- V3WRh8 (space group C2/m): DFT-r2SCAN mean interatomic distance between tungsten and its 12 nearest neighbouring atoms 2.663 Å, mean interatomic distance between vanadium and its 12 nearest neighbouring atoms 2.650 Å
- PtAg3(311) surface (space group Pm-3m), t_film = 3.6 Å: HSE03 (remark: doubtful: it includes the strain energy of another functional's geometry) surface energy 1.14 J/m²
- RhCu4Al5 (space group P4/m): PET-MAD-S 1.6 (machine-learned potential) bulk elastic modulus 130 GPa
- CoNi (space group P-6m2): PBEsol+DMFT calculated electronic band gap 0.00 eV
- YCoSn(100) surface (space group Pnma), t_film = 10.8 Å: DFT-r2SCAN electronic density of states near the Fermi level (within about 0.2 eV) 0.687 states/eV per atom
- Y3Sc3In2N8 (space group Pm), Ge substitutional on In (site 1 of 2), 1/4 substitution: DFT-HSE06 calculated largest spacing between adjacent energy levels near the Fermi level 0.742 eV, calculated energy separation between the highest filled and lowest empty states 0.306 eV, net μ_spin per cell 1 Bohr magnetons, largest atomic spin magnetic moment 0.311 Bohr magnetons
- Cs4In2SeCl9 (space group Cm), well-separated dopants: PET-OMat-S (machine-learned potential) E_int of the pair (< 0 for attraction) -0.194 eV
- YIrPtSi2(100) surface (space group P4/nmm), t_film = 4.1 Å: PET-MAD-S 1.6 (machine-learned potential) surface energy 1.79 J/m²